DFT results

the reaction CH3OH* → CH2OH* + H* on Mo(110) precovered with 1.7 C6H6 per nm², 1.75 nm² cell by harmonic transition-state theory on optB88-vdW//rev-vdW-DF2 (remark: the same calculation in rev-vdW-DF2 missed its lab check on clean surfaces' barriers; any barrier to entering the layer is left out) -> log₁₀ of the reaction probability per gas-surface collision at 300 °C, without blocking by the layer -2.8
the reaction CH3CH2I* → CH2CH2I* + H* on Ru(0001) precovered with 9.8 O per nm², 1.02 nm² cell by harmonic transition-state theory on optB88-vdW//rev-vdW-DF2 (remark: the same calculation in rev-vdW-DF2 missed its lab check on clean surfaces' barriers; the barrier may be too high, as the path starts above the reactants' lowest state; any barrier to entering the layer is left out) -> log₁₀ of the reaction probability per gas-surface collision at 300 °C, without blocking by the layer -4.6
the reaction Ir(C2H4)2(Cp)* → Ir(cyclo[CCHCHCHCH])(C2H4)2* + H* on Ir(211) precovered with 7.7 O per nm², 1.82 nm² cell by harmonic transition-state theory on rev-vdW-DF2 (remark: this method missed its lab check on clean surfaces' barriers; any barrier to entering the layer is left out; may be too fast, as any rise to the separated fragments isn't counted) -> log₁₀ of the reaction probability per gas-surface collision at 300 °C, without blocking by the layer 0.0
RhCl(CO)₂* → Rh(CO)₂* + Cl* on Rh(111) already carrying 15.9 × 10¹⁴ Zn adatoms/cm², lateral cell area: 1.01 nm² by harmonic transition-state theory on rev-vdW-DF2 (remark: this method missed its lab check on clean surfaces' barriers; may be too fast, as any rise to the separated fragments isn't counted) -> log10 γ at 300 °C, γ = reaction probability per gas-surface collision 0.0